First-principles data

Compound  Case  Method  Remark  ΔE_B(Hf 4f7/2) relative to the substrate line [eV]  Hf 4f7/2 BE shift from the substrate line (initial-state part only) [eV]  Final-state relaxation term in BE(Hf 4f7/2) − BE(substrate Hf 4f7/2) [eV]
hydroxylated monoclinic HfO2(-111) surface (2.3 terminal OH/nm², 2.3 bridging OH/nm²)  surface Hf atom (bonded to 6 O, and to N of the adsorbate; 1.8 Å below the adsorbate-free surface's top heavy atom; one of 2 alike) beside the adsorbed product of the step O-Hf(NEtMe)3* + O3 → O-Hf(NEtMe)2(NMeCHMe-OOOH)* (earlier: Hf(NEtMe)4 binds at O-H and loses NEtMe as HNEtMe), coverage 0.76 per nm²  r²SCAN ΔSCF on r²SCAN+rVV10 geometries  its lab check passed, but had no case like this; the product may have lower forms; less sure for a transition metal in a compound  0.03  0.05  -0.02